First-principles data

Task: estimate the ωB97X-D3(BJ) result for an intermediate of the gas-phase ligand exchange SiBr4 + AlH3 → SiHBr3 + AlH2Br (singlet, with both the old and the new bonds).
Answer: d(Si–Br) for the bond broken by the reaction 2.36 angstrom, MBO of the Si–Br bond that breaks in the reaction 0.82, d(Al–H) for the bond broken by the reaction 1.67 angstrom, MBO of the Al–H bond that breaks in the reaction 0.45, Si-H bond distance (bond that forms during the reaction) 1.67 angstrom and Si-H Mayer bond order (bond formed by the reaction) 0.48

Task: estimate the ωB97X-D3(BJ) result for gaseous SiBrI2⁺ (singlet, cation of: bromodiiodosilyl radical).
Answer: d(Si–Br) 2.116 angstrom, Si–I distance (center to ligand) 2.308 angstrom, Br–Si–I valence angle 119 ° and ∠I–Si–I 122 °

Task: estimate the ωB97X-D3(BJ) result for gaseous SiBrI (name: bromoiodosilylene).
Answer: d(Si–Br) 2.234 angstrom, d(Si–I) 2.442 angstrom and Br–Si–I valence angle 101 °

Q: What does B3LYP-D4/C-PCM give for the intermediate in the aqueous cleavage of the Si-Br bond of SiH2(SiH3)-Br (a cluster model of silicon after a halogen's etch) by water (3 further explicit waters, in pure water, associative path; at this point: adduct)?
A: The distance between the central Si and the leaving Br is 2.741 angstrom, the new Si–O bond length is 1.858 angstrom and the new bond–leaving group bond angle is 176 °.

Task: estimate the ωB97X-D3(BJ) result for the transition state of the gas-phase silylation MoO2Br2 + Si2H6 → MoO2(SiH3)Br + SiH3Br (singlet path).
Answer: interatomic distance R(Si-Br) of the incipient bond 2.59 angstrom and Mayer bond order of the incipient Si···Br bond 0.60

Task: estimate the B3LYP-D4/C-PCM result for the intermediate in the aqueous cleavage of the Si-Br bond of SiH(SiH3)2-Br (a cluster model of silicon after a halogen's etch) by acid hydrolysis with H3O⁺ (3 further explicit waters, etchant at 1 mol/L, associative path; at this point: adduct).
Answer: distance between the central Si and the leaving Br 2.635 angstrom, new Si–O bond length 1.968 angstrom and new bond–leaving group bond angle 175 °

Q: What does ωB97X-D3(BJ) give for the gas-phase ligand exchange SiBr4 + AlH(CH3)2 → SiHBr3 + Al(CH3)2Br?
A: The R_Si–Br (reacting bond in reactant 1) is 2.18 angstrom, the Mayer bond index for the Si-Br bond that reacts in the first reactant is 1.26, the net charge on the Si atom in reactant 1 by Hirshfeld partitioning is 0.25 e, the length of the reacting Al–H bond in the second reactant is 1.59 angstrom, the Mayer bond order in reactant 2 of the Al–H bond involved in the reaction is 0.94 and the aluminum partial charge in reactant 2 (Hirshfeld scheme) is 0.55 e.